## cubic spinel Zn2GeO4 (Fd-3m)
PBEsol results
highest zone-centre vibration of the computed cell: 722.4 cm⁻¹

## MnAl2S2Se2 (P1)
r2SCAN results
highest zone-centre vibration of the computed cell: 427.5 cm⁻¹
largest spin moment on one atom: 4.386 μB

## Hf3SiO8 (I-42m)
PBEsol results
highest zone-centre vibration of the computed cell: 833.5 cm⁻¹

## Ag4Au4Se3S (Cm)
HSE06 results
highest zone-centre vibration of the computed cell: 312.3 cm⁻¹

## Na2BeGeSe2S2 (C2)
PBEsol results
highest zone-centre vibration of the computed cell: 558.9 cm⁻¹
energy of mixing from Na2BeGeSe4 and Na2BeGeS4 in the I-4 structure: 3.829 meV/atom
hole mass (harmonic mean over directions): 0.535 m_e

## Cr10MnCu (C2/m)
r2SCAN results
remark: doubtful: the cells may be in different spin or electronic states, so their differences needn't come from the stated change
highest zone-centre vibration of the computed cell: 293.8 cm⁻¹

## B4Se4Cl3F (Amm2)
HSE06+D3 results
highest zone-centre vibration of the computed cell: 1329 cm⁻¹
energy of mixing from BSeF and BSeCl in the Amm2 structure: -2.665 meV/atom

## Y2H2Te3Se (Pm)
HSE06+D3 results
highest zone-centre vibration of the computed cell: 2128 cm⁻¹
energy of mixing from YHSe2 and YHTe2 in the P21/m structure: 13.91 meV/atom

## KCuCdS2 (Cmme)
PET-OMAD-S (machine-learned potential) results
highest zone-centre vibration of the computed cell: 406.4 cm⁻¹

## MnAl2Te4 (I-42m), +1.12% shear strain between [001] and [110]
r2SCAN results
highest zone-centre vibration of the computed cell: 366.4 cm⁻¹
largest spin moment on one atom: 4.487 μB
energy relative to the unstrained cell: 0.240 meV/atom
shear stress: 0.216 GPa

## SnSi3Ge3C (Cm)
GFN1-xTB (tight binding) results
highest zone-centre vibration of the computed cell: 462.4 cm⁻¹
energy of mixing from SnSi6C and SnGe6C in the Cm structure: -48.14 meV/atom

## tetragonal WO3 (P4/ncc), +2% biaxial strain in the (001) plane
HSE06 results
highest zone-centre vibration of the computed cell: 1087 cm⁻¹
energy relative to the unstrained cell: 9.928 meV/atom
mean in-plane stress, positive in tension: 7.329 GPa

## Pb2Se3S (Fmm2)
PET-MAD-S 1.6 (machine-learned potential) results
highest zone-centre vibration of the computed cell: 338.0 cm⁻¹

## CaCoAgGe2 (F222)
PET-OMat-S (machine-learned potential) results
highest zone-centre vibration of the computed cell: 226.2 cm⁻¹

## rock salt yttrium arsenide (Fm-3m)
PBEsol results
highest zone-centre vibration of the computed cell: 202.6 cm⁻¹

## K2Ba2AsP (P-4m2)
r²SCAN+D3(BJ) results
highest zone-centre vibration of the computed cell: 196.3 cm⁻¹

## AlInGaBSb2As2 (Pm)
r2SCAN results
highest zone-centre vibration of the computed cell: 524.7 cm⁻¹
energy of mixing from AlInGaBAs4 and AlInGaBSb4 in the Pm structure: 29.2 meV/atom

## Nb3Ru (P4/mmm)
PET-OMAD-S (machine-learned potential) results
highest zone-centre vibration of the computed cell: 231.5 cm⁻¹

## Cs2CdZnF6 (Fm-3m)
HSE06 results
highest zone-centre vibration of the computed cell: 443.4 cm⁻¹

## La2SeSPo (Cm)
r2SCAN results
highest zone-centre vibration of the computed cell: 238.8 cm⁻¹
energy of mixing from La2S2Po and La2Se2Po in the P-3m1 structure: 13.67 meV/atom

## Co3Cu (Immm)
EAM (force field) results
highest zone-centre vibration of the computed cell: 309.1 cm⁻¹

## Mg2CdSe3 (Cmc21)
r2SCAN results
highest zone-centre vibration of the computed cell: 288.3 cm⁻¹
energy of mixing from CdSe and MgSe in the P63mc structure: 1.074 meV/atom

## InGa2AlO6 (P1)
r2SCAN results
highest zone-centre vibration of the computed cell: 767.2 cm⁻¹
energy of mixing from In3AlO6 and Ga3AlO6 in the R-3 structure: 26.39 meV/atom

## KAuC2 (P4/mmm)
r2SCAN results
highest zone-centre vibration of the computed cell: 2029 cm⁻¹